Computed values

Within HSE06, O_i point defect near the interface of a-HfO2 on a-In2O3 (3.0 Å deep in the a-HfO2 layer measured from interface 2, with bonds to 3 Hf and 1 O when charged 0, and to 3 Hf when charged -2) (remark: one site in one model; a metastable level; this method missed its lab check; includes rebonding) is found to have a vertical level above valence band of amorphous In2O3 (charge -1 to -2) of 3.15 eV, a relaxation energy after the vertical transition (charge -1 to -2) of 1.78 eV and a mass-weighted displacement ΔQ between the charge states (-1/-2) of 11.9 amu^½ Å.